Simulation summary

Task: estimate the DFT (r2SCAN) result for vanadium-site silver (12-fold site) in V$_5$S$_4$ (I4/m) (substituted fraction x = 1/15).
Answer: substitution energy 3.40 eV

Task: estimate the vdW-DF-cx result for silicon-site iron in CdI2-type silicon disulfide (substituted fraction x = 1/9) (remark: doubtful: it includes the strain energy of another functional's geometry).
Answer: substitution energy 0.72 eV

Q: What does DFT-LDA give for silver-site copper in Y$_5$Rh$_2$Ag (Fmmm) (substituted fraction x = 1/4) (remark: doubtful: it includes the strain energy of another functional's geometry)?
A: The substitution energy is 0.66 eV.

Q: What does PET-OMat-S (machine-learned potential) give for Sn substituting for Zr (6-fold site) in Zr3AlC2 MAX phase (P63/mmc) (1 in 18)?
A: The substitution energy is 5.80 eV.